Calculated properties

amorphous In-Ga-Zn oxide (In:Ga:Zn = 10:1:1), O atom (bonded to 3 In; 1.61 Å from the defect) at interstitial H (charge -1; as a hydroxyl; nearest metals In at 2.6 Å, In at 2.6 Å, In at 2.8 Å, In at 2.9 Å and In at 3.0 Å) | HSE06 on r²SCAN geometries (remark: such values missed their lab check; a learned potential made the glass; it may ionize in a larger cell; metals trap two of the electrons, and in HSE06 such forms are almost never as stable as charge +1; includes a lasting rearrangement of the glass) | nuclear quadrupole coupling constant C_Q of ¹⁷O: 2.62 MHz
amorphous InGaZnO_x (In/Ga/Zn molar ratio 2/3/1), O atom (bonded to 1 In, 1 Ga and 1 Zn; 3.53 Å from the defect) at an O vacancy holding one H (charge -1; as H on metal; the missing O was bonded to 2 In and 1 Ga; nearest metals Ga at 1.8 Å, In at 2.2 Å, In at 2.2 Å, Ga at 3.4 Å and In at 3.5 Å) | LAK on r²SCAN geometries (remark: such values missed their lab check; a learned potential made the glass; it may ionize in a larger cell; metals trap two of the electrons, and in HSE06 such forms are almost never as stable as charge +1; includes a lasting rearrangement of the glass; the sign means little, as η is near 1) | nuclear quadrupole coupling constant C_Q of ¹⁷O: 3.70 MHz
a (110) superlattice of rock-salt SrO and BaO, 3 and 1 cation planes in turn, stress-free, space group Pmmm | HSE06 on r²SCAN+rVV10 geometries (remark: not checked against measurements) | theoretical electronic band gap: 4.01 eV
β-Si₃N₄(0001) slab capped with 6.0 OH/nm² and 6.0 NH/nm², etch step (*N)2SiF2 + HF(g) → (*N)SiF3 + *NH (HF breaking the Si-N back bond; once the site has reacted with 1 HF; the site also has a dative bond to *NH2), lateral cell size: 1.50 nm² | r²SCAN+rVV10 (remark: the surface is metastable, as it has a lower form; charges from the smooth valence density) | total Bader charge of the gas-derived atoms in the adsorbed product state: -0.38 e
sinoite (disilicon dinitride oxide), pair made of a hydrogen interstitial and silicon-site phosphorus, charge -1, spin 1/2, about C1 symmetry, nucleus: N with 2 Si at 1.64 to 1.65 Å, 2.76 Å from the atom with the most spin | r²SCAN on HSE06 geometries (remark: this charge is never the stable one) | quadrupolar coupling constant CQ for nitrogen-14: 1.02 MHz | spin density integrated over the atom's Voronoi cell: 0.067 electrons
a-MgSiO₃, reaction Si-O + HF → Si-F + H-O of one molecule with one Si-O bond, at a representative 1.7 Å Si–O bond, with the attacked Si coordinated by 4 O, and the leaving O by 2 Si and 1 Mg at 110° and 111° to that bond | r²SCAN+rVV10 (remark: not checked against measurements; a learned potential made the glass; the search is unsure in glasses with a metal) | relative energy ΔE of the reactant complex (free gas + empty glass = 0): 1.21 eV
Ru(0001) with adsorbed CO₂ | RPBE//rev-vdW-DF2 (remark: the same calculation in rev-vdW-DF2 missed its lab check) | adsorption energy E_ads (negative = bound): 0.37 eV | E_f [H₂O(g)/CH₄(g)/H₂(g) reference]: 2.39 eV
amorphous In-Ga oxide (In:Ga = 1:2), O atom (bonded to 3 In and 1 Ga; 3.40 Å from the defect) at interstitial H (charge +1; as a hydroxyl; nearest metals Ga at 2.3 Å, In at 2.5 Å, Ga at 2.7 Å, Ga at 2.8 Å and In at 3.1 Å) | r²SCAN (remark: not checked against measurements; a learned potential made the glass; without the cell's charged background, about 0.2 eV higher per unit of positive charge; with the core hole its sign may differ) | initial-state contribution to the O 1s binding energy shift from the average over O atoms in the defect-free film: -0.08 eV | initial-state O 1s core-level binding energy shift relative to the same atom in the defect-free structure: 0.22 eV
polar orthorhombic (Pca21) HfO₂ with Sr on 3.12% of the cation sites and compensating vacancies on 1.56% of the O sites, (111) film, 0% biaxial strain, Hf₃₁SrO₆₃ SQS cell, single domain, axis 1 = long axis, axis 3 ∥ P (fluorite reference) | r²SCAN+rVV10 (remark: not checked against measurements) | e33: -1.40 C/m² | e31: -1.47 C/m² | e32: -1.54 C/m² | e15: -0.24 C/m² | e24: 0.55 C/m²
the Σ59 (7-13)[11-2] symmetric tilt grain boundary in fcc Al | r²SCAN | radius of the largest empty sphere, measured to the nearest atom center: 2.41 angstrom
reaction cyclo[CH(Si)CHCHCHCH]* → (Cp)* + Si* on Ni-terminated δ-Ni2Si(100) (axes b < a < c) | r²SCAN+rVV10//rev-vdW-DF2 (remark: the same calculation in rev-vdW-DF2 missed its lab check) | Ea from the adsorbed reactant: 0.78 eV
gaseous GaO2, name: gallium dioxide | binary-encounter-Bethe (BEB) theory on Hartree-Fock orbitals with an ωB97M-V threshold (remark: not checked against measurements) | total EI cross section (100 eV): 5.49 Å² | total EI cross section (200 eV): 4.85 Å² | total EI cross section (500 eV): 3.21 Å² | total EI cross section (1000 eV): 2.08 Å²
five-coordinate site of α-AlF₃(011̄2), reaction Al* + 3 F* + TMEDA(g) → Al vacancy + AlF3(TMEDA)(g) (TMEDA = tetramethylethylenediamine) at a top Al atom (originally bonded to 5 F), in-plane supercell area: 1.92 nm2 | HSE06-D3(BJ)//r²SCAN+rVV10 (remark: not checked against measurements) | energy change of the overall reaction per etched atom: 3.12 eV
two-atom system of uncharged Ne and Al in free space, lowest electronic state found, unrestricted calculation | scalar-relativistic r²SCAN (remark: the basis may hold a barely bound electron too tightly) | spin-squared expectation value ⟨S²⟩ at 0.125 Å: 0.76
SiF2 adsorbed on bare NiAl(110), coverage 1.08 per nm², intact | r²SCAN+rVV10 | adsorption-induced deformation energy of the surface: 0.22 eV | adsorbate deformation energy: 0.00 eV | interaction energy between the distorted adsorbate and distorted surface: -2.76 eV | non-local dispersion part of the adsorption energy: -0.22 eV | change in zero-point vibrational energy on adsorption: 0.06 eV | maximum adsorbate vibrational wavenumber (harmonic approximation): 865 cm-1
V_O defect in amorphous In-Ga-Zn oxide, In/Ga/Zn = 1/4/1, EF at the CBM, referenced to ½O₂ | HISS (remark: a learned potential made the glass; not checked against measurements) | standard deviation of the formation energy over sites, charge state +2: 0.76 eV